Computed values

Calculations on an O atom (bonded to 2 In and 2 Zn; to 1 In and 2 Zn without the defect; 3.43 Å from the defect) at interstitial H (charge -1; as a hydroxyl; nearest metals Zn at 2.4 Å, Zn at 2.5 Å, Zn at 2.6 Å, In at 3.1 Å and Ga at 3.3 Å) in low-density amorphous InGaZnO4 (5.24 g/cm³) with DFT (r2SCAN) (remark: not checked against measurements; a learned potential made the glass; metals trap two of the electrons, and in HSE06 such forms are almost never as stable as charge +1; includes a lasting rearrangement of the glass; without the cell's charged background, about 0.2 eV higher per unit of positive charge; with the core hole its sign may differ) yield an O 1s binding energy shift without final-state effects, relative to the O average in the defect-free film of 0.14 eV and an initial-state contribution to the O 1s binding energy shift, referenced to the same atom with no defect present of 0.71 eV.